Simulation summary

r2SCAN+SOC gives neutral Ag on the Au site (AgAu) in AuAg2 (space group I4_1/amd) (Ag-rich case, periodic cell with 24 atoms) (remark: doubtful: it includes the strain energy of another functional's geometry) a defect formation enthalpy ΔHf of -0.04 eV.
rMS-RPBEl predicts that Al on the Ge site (AlGe) (next to 6 Cu and 3 Rh) in CuRhGe (space group P-62m) (sublattice concentration 1/9) has an electronic DOS in a window of about ±0.4 eV centered on the Fermi energy of 0.332 states/eV per atom.
DFT-HSE06 gives a neutral interstitial O atom (O_i) in CdZn7S7Se (space group P3m1) (pure-element reservoirs, 48-atom supercell) a defect formation enthalpy ΔHf of 0.14 eV.
DFT-HSE06 gives the Ta2RuFe3 (10-10) surface (space group P6_3/mmc) (12.4 Å thick film) a calculated energy band gap of 0.00 eV.
DFT-HSE06 predicts that a neutral vacancy on the At sublattice (VAt) (site 1 of 4) in CdAt3 (space group C2) (32-atom host supercell) has a calculated gap between the highest occupied and lowest unoccupied levels of 0.966 eV, a cell spin magnetic moment of 1 μB and a maximum spin magnetic moment on a single atom of 0.104 μB.
optB88-vdW predicts that a neutral vacancy on the Sc sublattice (VSc) in ScTaO4 (space group P2/m) (24-atom host supercell) has a cell spin magnetic moment of 3.001 μB and a maximum spin magnetic moment on a single atom of 0.329 μB.
BEEF-vdW predicts that a neutral vacancy on the Zn sublattice (VZn) in YZnGa5 (space group P4/mmm) (pure-element reservoirs, 28-atom supercell) (remark: doubtful: it includes the strain energy of another functional's geometry) has a defect formation enthalpy ΔHf of -0.42 eV.
DFT-HSE06 gives CaNi4O8 (space group R-3m) a calculated gap between the highest occupied and lowest unoccupied levels of 1.485 eV and a maximum spin magnetic moment on a single atom of 1.695 μB.